According to HSE06+D3, Nb₂Mo₃S₈Cl₂ [#160] has a calculated energy band gap of 0.89 eV.